compound  system  method  remark  estimated outward translational kinetic energy of emitted MoCl2 far from the surface, given a recoil of 9.827 eV [eV]  estimated outward translational kinetic energy of emitted MoCl2 far from the surface, given a recoil of 14.71 eV [eV]
Cl/Mo(110) at a coverage of 7.2 atoms/nm²  recoil ejection of MoCl2 from the surface, kick along the outward normal to the group MoCl2 as a whole with ligands that it shared with its neighbours, which has 10 Mo-Mo and 4 Cl-Mo bonds to the surface and whose Mo lies 1.90 Å below the highest atom, 0.84 nm² cell at 0 K  r2SCAN molecular dynamics  not checked against measurements  0.40  5.13